iron-doped ZrO2 in the polar Pca2_1 phase, Fe on 18.8% of cation sites with compensating V_O on 4.69% of O sites, cell relaxed to zero stress, single Zr26Fe6O61 SQS, all units switched together via the tetragonal structure
functional: GGA-PBEsol
remark: the same calculation in r2SCAN+rVV10 missed its lab check; includes an atom's hop to another site; probably an upper bound; an electronic state is unsure; real films switch at far lower fields
intrinsic switching field from the maximum slope of the energy path, forward: 7.5 MV/cm
intrinsic coercive field from the maximum slope of the switching path, backward: 17.9 MV/cm